Computed values

With DFT (r2SCAN), we obtain for a P vacancy near the interface of Al2O3 on In-terminated InP(001) (7.9 Å into the InP from interface 2, the lower cation-terminated (001) face of InP against Al2O3, at a site bonded to 4 In) (remark: one site in one model; a metastable level in HSE06; the same calculation in HSE06 missed its lab check) a defect transition level (+3/+2) above E_V of InP of 0.18 eV, a defect transition level (+1/0) above E_V of InP of 0.82 eV and a defect transition level (0/-1) above E_V of InP of 0.64 eV.